compound; symmetry; case; theory; remark; result
Cu2SiSe2S; Cmc2_1, #36; -; GGA-PBEsol; -; reciprocal of the direction-averaged inverse hole effective mass 0.617 m₀
AlYCl6; C2, #5; -; HSE06+D3; -; cell volume per atom 27.1 A^3/atom
In2S3; R-3c; +1.5% uniaxial strain along [0001]; HSE06; -; CBM effective mass 0.11 m₀
In4SiGeS10; P1, #1; -; PET-OMat-S (machine-learned potential); -; cell volume per atom 29.3 A^3/atom
BeMg2Te2Se; Cm; -; GGA-PBEsol; -; "aggregate shear-wave velocity VS 1.955 km s⁻¹; θD^el 217.8 K"
SnAu2SrBa; Imm2, #44; ordering with Imm2 symmetry, 47% of pairs unlike; N12; doubtful: it includes the strain energy of another functional's geometry; formation energy per atom -0.61 eV per atom
Pt5Cr; P4/mmm, #123; -; r²SCAN; -; total magnetic moment per atom 0.40 μB per atom
Zn6AgBa; P4/mmm, #123; -; WC; -; electronic density of states near the Fermi level (within about 0.2 eV) 0.496 states/eV per atom